SiGe(110)/Tm interface by r²SCAN with HSE06 band edges (remark: 4f levels left out) => electron barrier height 0.49 eV, hole barrier height 0.55 eV
NiAl(110) on top of Pt2Si(101) (ThH2 type) by r²SCAN+rVV10 (remark: this method failed its lab check) => work of separation 2.98 J/m^2, min(W_sep, 2γ_metal) 2.98 J/m^2, Young's contact angle 61 deg
I4/mmm Mn3Ga(001) on F-43m AlSb(100) by r²SCAN+rVV10 => shortest interatomic distance across the interface 2.51 Å, potential step due to the interface dipole -0.26 eV
YB4(001)/W5Si3(100) by r²SCAN+rVV10 => work of separation 3.31 J/m^2, shortest interatomic distance across the interface 2.09 Å, Φ(YB4) − Φ(W5Si3) 0.04 eV
Li(110) on top of CaF2(111) (fluorite type) by r²SCAN+rVV10 with HSE06 band edges => electron barrier height 1.78 eV
4H-SiC(0001)/ZrOs interface by r²SCAN with HSE06 band edges (remark: this method failed its lab check) => electron barrier height 1.43 eV, hole barrier height 1.71 eV
a-HfO2/largely disordered Al3Ru interface, interfacial oxygen 2 nm⁻² by r²SCAN (remark: a learned potential made the glass) => Φ_m,vac (separated metal slab) 4.492 eV, unrelaxed W_ad 3.238 J/m^2
LaYO3(100)/BaMoO4(001) by r²SCAN+rVV10 => work of separation 0.92 J/m^2, shortest interatomic distance across the interface 2.43 Å, potential step due to the interface dipole 0.04 eV